CuPdTi in I4mm was studied in PET-MAD-S 1.6 (machine-learned potential) (remark: without LO-TO splitting), where its highest optical phonon frequency at Γ equals 240 cm^-1. Within TPSS, hexagonal close-packed Ir is found to have a density of states within about 0.2 eV of the Fermi energy of 1.187 states/eV per atom. Within DFT (PBEsol), ordered Sn0.4Si0.1Ge0.5 in R3m is found to have a density of states within about 0.2 eV of the Fermi energy of 0.112 states/eV per atom. Pd8Te in I4/mmm (+1% uniaxial strain parallel to [001]) was studied in PET-OMat-S (machine-learned potential), where its lowest optical phonon frequency at Γ (imaginary shown as negative) equals 57.51 cm^-1.